First-principles data

We ran rev-vdW-DF2 on the Br adatom on Si-precovered tetragonal WSi2(112) (Si termination plus 14.5 Si adatoms/nm²) (lateral cell area: 1.24 nm²) (remark: the search may have missed a lower arrangement of the layer) and found that its shortest Br–Si bond length between adsorbate and surface is 2.29 Å.